{"compound": "Tl4CePu3O12", "space_group": "C2/m", "method": "r2SCAN+U", "cell volume per atom [Å3/atom]": 16.1}
{"compound": "Sn2Pt9Mg", "space_group": "P4/mmm", "method": "r2SCAN", "cell volume per atom [Å3/atom]": 15.9}
{"compound": "KPI3", "space_group": "P-1", "method": "r2SCAN+rVV10", "cell volume per atom [Å3/atom]": 40.1}
{"compound": "Ir3NiSr2Ge4", "space_group": "P-4m2", "method": "r2SCAN", "cell volume per atom [Å3/atom]": 18.6}
{"compound": "Ir2BaAsP", "space_group": "I4mm", "method": "r2SCAN", "cell volume per atom [Å3/atom]": 20.8}
{"compound": "Ga10ZnLa2", "space_group": "I4/mmm", "method": "r2SCAN", "cell volume per atom [Å3/atom]": 19.8}
{"compound": "LiPu2Br6", "space_group": "P-31m", "method": "r2SCAN+rVV10", "cell volume per atom [Å3/atom]": 32.1}
{"compound": "Tm3GaO6", "space_group": "Cmc21", "method": "r2SCAN", "cell volume per atom [Å3/atom]": 12.5}
{"compound": "ZnFeZr2", "space_group": "P4/mmm", "method": "r2SCAN", "cell volume per atom [Å3/atom]": 17.6}
{"compound": "Ag2BaSiSe2S2", "space_group": "C2", "method": "r2SCAN+rVV10", "cell volume per atom [Å3/atom]": 24.1}
{"compound": "Ga2Cu2PtPdTi2", "space_group": "P-4m2", "method": "r2SCAN", "cell volume per atom [Å3/atom]": 14.2}
{"compound": "Dy2SmRb3S6", "space_group": "C2/m", "method": "r2SCAN+rVV10", "cell volume per atom [Å3/atom]": 27.3}
{"compound": "U2CeK3S6", "space_group": "C2/m", "method": "r2SCAN+rVV10", "cell volume per atom [Å3/atom]": 27.3}
{"compound": "Zn3MgY", "space_group": "Cmcm", "method": "r2SCAN", "cell volume per atom [Å3/atom]": 19.3}
{"compound": "RuPtP", "space_group": "Pnma", "method": "r2SCAN", "cell volume per atom [Å3/atom]": 14.5}
{"compound": "Ac2PtN2", "space_group": "I4/mmm", "method": "r2SCAN", "cell volume per atom [Å3/atom]": 19.7}